DFT (r2SCAN) gives H diffusion along the (11-21)[1-100] symmetric tilt grain boundary in hcp Ru (remark: this method missed its lab check) a H interstitial migration barrier along [1-100] of 0.48 eV and a H interstitial migration barrier along [11-2-6] of 0.48 eV.